First-principles data

formula, symmetry, system, functional, remark, shortest Si-C bond (at the Si core) [Å], longest Si-C bond (at the Si core) [Å], Si-Si bond length (at the Si core) [Å]
SiC, P63mc, "basal 30° Shockley partial, 4H polytype, Burgers vector 1/3⟨1-100⟩, line along ⟨11-20⟩, glide plane (0001), core structure: glide set, with its core atoms paired along the line, dipole array with cores 17 Å apart", r²SCAN, not checked against measurements, 1.83, 1.99, 2.36